## orthorhombic TiSnO4 (No. 65), (010) surface plane, 13.3 Å thick film
DFT (PBE) results
remark: doubtful: it includes the strain energy of another functional's geometry
surface energy: 0.6 J/m^2

## Sr2OS (R-3m), (11-20) surface, 7.9 Å film
PET-MAD-S 1.6+D3(BJ) (machine-learned potential) results
surface energy: 0.9 J/m^2

## orthorhombic WCr2Si6 (No. 21), (001) surface plane, 19.2 Å thick film
DFT (PBE) results
remark: doubtful: it includes the strain energy of another functional's geometry
surface energy: 1.8 J/m^2

## rhombohedral FeNiAs4 (No. 166), (11-20) surface plane, 6.1 Å thick film
DFT (LDA) results
remark: doubtful: it includes the strain energy of another functional's geometry
surface energy: 0.9 J/m^2

## rhombohedral In3Ga2P4As (No. 160), (11-20) surface plane, 4.1 Å thick film
DFT (PBE) results
surface energy: 0.4 J/m^2

## γ-TaNO, (100) surface plane, 18.6 Å thick film
MS2 results
remark: doubtful: it includes the strain energy of another functional's geometry
surface energy: 1.0 J/m^2

## rhombohedral ordered InP0.5Sb0.5 (No. 160), (11-20) surface plane, 4.4 Å thick film
DFT (PBEsol) results
surface energy: 0.4 J/m^2

## monoclinic WMoGe2Si2 (No. 12), (100) surface plane, 12.0 Å thick film
PET-OMat-S (machine-learned potential) results
surface energy: 1.6 J/m^2

## cubic CaCl2 (No. 225), (311) surface plane, 10.0 Å thick film
revPBE results
remark: doubtful: it includes the strain energy of another functional's geometry
surface energy: -0.1 J/m^2

## Ga2PSb (Pmn21), (100) surface, 6.2 Å film
DFT (PBEsol) results
remark: doubtful: it includes the strain energy of another functional's geometry
surface energy: 0.6 J/m^2

## tetragonal MgPbO2 (No. 129), (100) surface plane, 8.0 Å thick film
PET-OMAD-S+D3(BJ) (machine-learned potential) results
surface energy: 1.4 J/m^2

## tetragonal RuCuAl2 (No. 123), (110) surface plane, 4.3 Å thick film
BLYP results
remark: doubtful: it includes the strain energy of another functional's geometry
surface energy: 1.2 J/m^2

## tetragonal CoNiCu (No. 107), (100) surface plane, 3.7 Å thick film
DFT (r2SCAN) results
remark: doubtful: it includes the strain energy of another functional's geometry
surface energy: 2.3 J/m^2

## orthorhombic Ta2O5 (No. 65), (010) surface plane, 13.1 Å thick film
DFT (PBEsol) results
remark: doubtful: it includes the strain energy of another functional's geometry
surface energy: 0.8 J/m^2

## tetragonal Fe2CoNi2 (No. 107), (110) surface plane, 6.9 Å thick film
MEAM (force field) results
surface energy: 2.1 J/m^2

## orthorhombic RuPt4 (No. 71), (001) surface plane, 13.8 Å thick film
PET-OMat-S (machine-learned potential) results
surface energy: 1.8 J/m^2